r2SCAN meta-GGA run on SrAlGe (space group P6̄m2), geometry optimized at the r²SCAN level (remark: the lattice has imaginary phonons at 295 K in one or more functionals) finished: Fermi velocity averaged over the Fermi surface = 6.56 ×10⁵ m/s
optB88-vdW//rev-vdW-DF2 run on H-transfer step from adsorbed CH₃NC(CH₃)O to the Ru(101̄5) surface, CH₃NC(CH₃)O* → CH₃C(O)NCH₂* + H* (remark: not checked against measurements) finished: ΔE_rxn (species adsorbed separately) = 0.04 eV
PBEsol on rescaled r2SCAN geometries run on TiSi₂ (space group Fddd), Cᵢ, C at the most stable site, with 4 Si neighbors, diamond reference (remark: not checked against measurements) finished: solution energy E_sol excluding zero-point energy = 1.91 eV
HSE06 on r2SCAN geometries run on amorphous oxide with a metal composition of In:Ga:Zn = 10:1:1, In atom (bonded to 5 O; to 6 O without the defect; 2.29 Å from the defect) at an O vacancy (charge 0; the missing O was bonded to 4 In; nearest metals In at 1.9 Å, In at 2.1 Å, In at 2.3 Å, In at 2.3 Å and In at 3.4 Å) (remark: such values missed their lab check, which had only other elements; a learned potential made the glass) finished: quadrupole coupling constant C_Q of ¹¹⁵In = 165 MHz
harmonic transition-state theory on optB88-vdW//rev-vdW-DF2 run on surface reaction MoOCl₄_ads → MoOCl₃_ads + Cl_ads on Mo(110) with 10.7 × 10¹⁴ cm⁻² of preadsorbed NH, A = 1.12 nm² (remark: the same calculation in rev-vdW-DF2 missed its lab check on clean surfaces' barriers; the layer rearranges into a higher form than its reference, and a lower one may exist; may be too fast, as any rise to the separated fragments isn't counted) finished: 200 °C forward rate constant, log10(k/s⁻¹) = 9.6, 300 °C forward rate constant, log10(k/s⁻¹) = 10.1, 400 °C forward rate constant, log10(k/s⁻¹) = 10.5, log₁₀ of the reaction probability per gas-surface collision at 300 °C, without blocking by the layer = 0.0
B2GP-PLYP-D3(BJ)//ωB97X-D3(BJ) run on gas-phase electron-impact dissociative ionization GeH₃(SH) + e⁻ → SH⁺ + GeH₃ + 2e⁻ (remark: not checked against measurements) finished: minimum energy thermochemically required for the reaction at 0 K = 13.57 eV
ωB97M-V//ωB97X-D3(BJ) run on reaction CFClI₂(g) + e⁻ → CClI₂⁺(g) + F(g) + 2e⁻ finished: minimum energy thermochemically required for the reaction at 0 K = 12.01 eV
r2SCAN + dilute-defect thermodynamics run on Al₅W (space group P6₃22), W_Al, 6-fold Wyckoff position with .2. symmetry (remark: not checked against measurements) finished: apparent defect formation energy at 300 °C, stoichiometric composition = 2.20 eV, apparent defect formation energy at 300 °C, 0.2 at.% excess Al = 3.66 eV, apparent defect formation energy at 300 °C, 0.2 at.% excess W = 0.40 eV